First-principles data

Q: What does HSE06 hybrid DFT give for In on the Si site near the a-SiO₂/a-InGaZnO₄ heterointerface (interface model 2) (a-SiO₂ side, 0.3 Å from interface 1, site with 4 O nearest neighbors) (remark: one site in one model; this method missed its lab check)?
A: The Fermi level above the amorphous InGaZnO₄ VBM at which charge states 0 and -1 have equal formation energy is 0.78 eV, the (0/-1) charge transition level below the CBM of amorphous InGaZnO₄ is 1.84 eV, the Fermi level above the amorphous SiO₂ VBM at which charge states 0 and -1 have equal formation energy is 2.24 eV and the (0/-1) charge transition level below the CBM of amorphous SiO₂ is 5.24 eV.